First-principles data

InGa₄As₅ (space group R3m, #160)
functional: MACE-MPA-0 (machine-learned potential)
stiffness matrix element C44: 23.48 GPa
Poisson's ratio (Voigt–Reuss–Hill average): 0.297
empirically estimated Vickers hardness: 4.069 GPa
polycrystalline P-wave velocity: 4.269 km s⁻¹
shear sound speed (polycrystalline): 2.292 km s⁻¹
elastic Debye temperature θ_D: 261.0 K